First-principles data

CsRbAl2S4 in C2 was studied in DFT (r2SCAN), where its average distance from Rb to its 8 nearest neighbors equals 3.659 Å and its average distance from Cs to its 8 nearest neighbors equals 3.663 Å.